Calculated properties

## Cu (Fm-3m, cubic), vacancy-mediated jump of one Zn solute atom into an adjacent vacant Cu site, migration path of 2.53 Å, initial-to-final site vector (0, 0.5, 0.5) in crystal coordinates
LAK + a wind-force scattering model results
remark: the same calculation in r2SCAN missed its lab check
wind effective charge–resistivity product K for current along the hop direction (negative if the atom is pushed with the electrons): -85 micro-ohm cm